* chalcopyrite AgGaSe2: WC (remark: doubtful: it includes the strain energy of another functional's geometry) formation energy per atom -0.4 eV/atom [experiment: formation enthalpy = -239.4 kJ/mol (298 K, EMF)]
* hexagonal Pd6Sn2Si [P-62m], (10-10) surface, slab thickness = 18.0 Å: OFR2 D(E) averaged from about 0.2 eV below to about 0.2 eV above EF 0.281 states/eV per atom